V2ScO6 in C2/m by DFT-r2SCAN -> ΔE_f -2.94 eV/atom
Al2Ga3InAs2Sb4 in P1, ordering with P1 symmetry, 36% of pairs unlike by DFT-PBEsol -> ΔE_f -0.16 eV/atom
In2Sr3O6 in I4/mmm by r²SCAN+rVV10 (remark: doubtful: it includes the strain energy of another functional's geometry) -> ΔE_f -2.51 eV/atom
PbIr2Ca2 in Immm by DFT (LDA) (remark: doubtful: it includes the strain energy of another functional's geometry) -> ΔE_f -0.34 eV/atom
La4SiSbS2 in Imma by DFT-PBEsol -> ΔE_f -1.57 eV/atom
Sc2PdNi3Al2 in P3m1 by RPA@r²SCAN -> ΔE_f -0.62 eV/atom
Mn5VTa4 in P4/mmm by optB86b-vdW (remark: doubtful: it includes the strain energy of another functional's geometry) -> ΔE_f -0.28 eV/atom
ordered LiGaSe1.5Te0.5 in C2 by DFT-PBEsol -> ΔE_f -0.80 eV/atom